Simulation summary

| compound | space group | theory | magnetization M [Bohr magnetons per atom] |
|---|---|---|---|
| cubic Ru3HfC | #221 | r²SCAN | 0.0 |
| monoclinic Mn5CoZnN7 | #8 | r²SCAN | 0.0 |
| orthorhombic Sn2TeSe | #26 | r2SCAN+rVV10 | 0.0 |
| orthorhombic Co2ScB2 | #44 | r²SCAN | 0.0 |